Calculated properties

Within r²SCAN+rVV10, the band of the antisymmetric deformation of CH3 bonded to N (2 modes per cell) at the reacting site after the step (O)2Hf(NEtMe)2* + H2O → (O)2Hf(NEtMe)(OH)* + HNEtMe (earlier: Hf(NEtMe)4 binds at O-H and loses NEtMe as HNEtMe, then the grafted group loses NEtMe as HNEtMe to another O-H) on amorphous SiO2 with 4.1 OH/nm² (1.5 nm² cell) (remark: one small patch, and a learned potential made the glass; the product may have lower forms) is found to have a proportion of the band due to the named motion of 77 %.